Q: What does LAK on r2SCAN geometries give for an O atom (bonded to 3 In; 2.76 Å from the defect) at interstitial H (charge -1; as H on metal; nearest metals Ga at 1.6 Å, Ga at 2.6 Å, In at 2.7 Å, Zn at 2.9 Å and Ga at 3.0 Å) in a-InGaZnO4 (remark: such values missed their lab check; a learned potential made the glass; usually not the lowest form at this charge)?
A: The ¹⁷O quadrupolar coupling constant C_Q is 4.33 MHz.